r²SCAN gives NbFeIr$_2$ in No. 123 a log moment slope with log volume of 1.18 and a hydrostatic bulk modulus of 263 GPa.

r²SCAN gives ScMo$_5$ in No. 65 a mean Bader charge (Sc) of 1.37 e and a mean Bader charge (Mo) of -0.27 e.